DFT results

formula	symmetry	system	measured	theory	energy required to separate the solid into free neutral atoms [eV atom⁻¹]
pyrite FeS2	#205	r2SCAN-optimized structure	cohesive energy = 1152.1 kJ/mol (298 K)	RPA	3.80
inverse spinel CuFe2O4	#74	-	-	r²SCAN+rVV10	5.06